1. clean diamond(001)-2×1, neutral Sn atom on C's site, 1.01 nm² cell: RPBE//r2SCAN+rVV10 (remark: r2SCAN+rVV10 missed its lab check; includes a rearrangement of the surface; its electronic state is in doubt) segregation energy from layer 9 to layer 3 (between dimer rows), negative if favorable -4.18 eV, layer-9-to-layer-3 segregation energy, beneath-dimer-row position, negative values favour segregation -3.11 eV, layer-9-to-layer-4 segregation energy, inter-row position, negative values favour segregation -3.08 eV, E_seg(9→4), site below a dimer row, negative = favourable 1.95 eV, E_seg(9→6), negative = favourable -0.20 eV
2. clean Si(001)-2×1, strained by +1.5% in its plane, neutral Te atom on Si's site, 2.44 nm² cell: r2SCAN+rVV10 (remark: this method missed its lab check; its electronic state is in doubt; may include the trapping of the dopant's carrier) segregation energy from layer 9 to layer 3 (between dimer rows), negative if favorable -0.79 eV, layer-9-to-layer-3 segregation energy, beneath-dimer-row position, negative values favour segregation -0.74 eV, layer-9-to-layer-4 segregation energy, inter-row position, negative values favour segregation -0.71 eV